Simulation summary

TaCl5 adsorbed on hydroxylated monoclinic HfO2(-111), with 2.3 terminal OH, 2.3 bridging OH and 2.3 H2O per nm² (coverage 0.76 per nm², intact) was studied in r2SCAN+rVV10 (remark: a bond of the surface opens), where its deformation energy of the surface equals 3.39 eV, its deformation energy of the adsorbate equals 1.90 eV, its interaction energy of the deformed adsorbate and surface equals -7.91 eV, its nonlocal dispersion term of the adsorption energy equals -0.71 eV, its zero-point energy change on adsorption equals 0.02 eV and its highest harmonic wavenumber of the adsorbate equals 371 cm-1.
Within r2SCAN+rVV10, trimethyl(pyrrolidino)silane adsorbed on dried amorphous SiO2, with strained, exposed Si and 1.4 free OH per nm² (molecular adsorption, coverage 0.69 nm⁻²) (remark: one small patch, and a learned potential made the glass; the surface is metastable, as it has a lower form) is found to have a deformation energy of the surface of 1.32 eV, a deformation energy of the adsorbate of 0.48 eV, an interaction energy of the deformed adsorbate and surface of -3.71 eV and a nonlocal dispersion term of the adsorption energy of -0.62 eV.